Calculated properties

Q: What does HSE06 on r2SCAN geometries give for an H atom (neighbours Zn at 1.65 Å (which has 3 O), In at 2.00 Å (5 O), In at 2.17 Å (4 O); nearest O at 2.61 and 2.86 Å) at an O vacancy holding two H (charge +2; as one H on metal and a hydroxyl; the missing O was bonded to 2 In and 1 Zn; nearest metals Zn at 1.9 Å, In at 2.0 Å, In at 2.0 Å, In at 3.2 Å and Zn at 3.9 Å) in a-In-Zn-O (cation ratio In:Zn = 1:2) (remark: such values missed their lab check, which had only other elements; a learned potential made the glass)?
A: The nuclear quadrupole coupling constant C_Q of ²H is 0.051 MHz and the asymmetry parameter of the nuclear quadrupole interaction is 0.85.

Q: What does r2SCAN give for an H atom (of a hydroxyl; nearest O at 0.972 and 2.03 Å; its O has In at 2.23 Å (which has 6 O), In at 2.27 Å (6 O), In at 2.27 Å (6 O)) at interstitial H (charge -1; as a hydroxyl; nearest metals In at 2.6 Å, In at 2.6 Å, Ga at 2.7 Å, In at 2.7 Å and Ga at 3.0 Å) in amorphous In-Ga-Zn oxide (In:Ga:Zn = 3:2:1) (remark: such values missed their lab check, which had only other elements; a learned potential made the glass; it may ionize in a larger cell; metals trap two of the electrons, and in HSE06 such forms are almost never as stable as charge +1)?
A: The nuclear quadrupole coupling constant C_Q of ²H is 0.276 MHz and the asymmetry parameter of the nuclear quadrupole interaction is 0.04.

Q: What does r2SCAN give for an H atom (neighbours Zn at 1.61 Å (which has 4 O), Zn at 1.96 Å (4 O), In at 2.43 Å (3 O); nearest O at 2.45 and 2.70 Å) at an O vacancy holding one H (charge -1; as H on metal; the missing O was bonded to 2 In, 1 Ga and 1 Zn; nearest metals In at 1.8 Å, In at 2.2 Å, Ga at 2.4 Å, Zn at 2.8 Å and Zn at 3.4 Å) in non-crystalline In–Ga–Zn oxide with [In]:[Ga]:[Zn] = 2:1:3 (remark: such values missed their lab check, which had only other elements; a learned potential made the glass; it may ionize in a larger cell; metals trap two of the electrons, and in HSE06 such forms are almost never as stable as charge +1; includes a lasting rearrangement of the glass)?
A: The nuclear quadrupole coupling constant C_Q of ²H is 0.051 MHz and the asymmetry parameter of the nuclear quadrupole interaction is 0.32.

Q: What does HSE06 on r2SCAN geometries give for an H atom (of a hydroxyl; nearest O at 0.990 and 1.78 Å; its O has Ga at 1.92 Å (which has 4 O), Ga at 1.94 Å (5 O)) at interstitial H (charge +1; as a hydroxyl; nearest metals Ga at 2.4 Å, Ga at 2.4 Å, Ga at 2.6 Å, Ga at 2.9 Å and Ga at 2.9 Å) in a-Ga-Zn-O (cation ratio Ga:Zn = 2:1) (remark: such values missed their lab check, which had only other elements; a learned potential made the glass; includes a lasting rearrangement of the glass)?
A: The nuclear quadrupole coupling constant C_Q of ²H is 0.218 MHz and the asymmetry parameter of the nuclear quadrupole interaction is 0.10.

Task: estimate the HSE06 on r2SCAN geometries result for an H atom (of a hydroxyl; nearest O at 0.990 and 1.73 Å; its O has Ga at 1.89 Å (which has 4 O), In at 2.14 Å (4 O)) at an O vacancy holding two H (charge +2; as one H on metal and a hydroxyl; the missing O was bonded to 1 In and 2 Ga; nearest metals Ga at 1.8 Å, In at 2.2 Å, Ga at 2.5 Å, Ga at 3.4 Å and Ga at 3.8 Å) in non-crystalline In–Ga–Zn oxide with [In]:[Ga]:[Zn] = 2:3:1 (remark: such values missed their lab check, which had only other elements; a learned potential made the glass).
Answer: nuclear quadrupole coupling constant C_Q of ²H 0.217 MHz and asymmetry parameter of the nuclear quadrupole interaction 0.08

Task: estimate the LAK on r2SCAN geometries result for an H atom (of a hydroxyl; nearest O at 0.971 and 2.31 Å; its O has In at 2.18 Å (which has 5 O), In at 2.22 Å (6 O), In at 2.55 Å (6 O)) at interstitial H (charge +1; as a hydroxyl; nearest metals In at 2.6 Å, In at 2.7 Å, In at 2.7 Å, Zn at 2.9 Å and Ga at 2.9 Å) in amorphous In-Ga-Zn oxide (In:Ga:Zn = 5:1:6) (remark: such values missed their lab check, which had only other elements; a learned potential made the glass; includes a lasting rearrangement of the glass).
Answer: nuclear quadrupole coupling constant C_Q of ²H 0.287 MHz and asymmetry parameter of the nuclear quadrupole interaction 0.03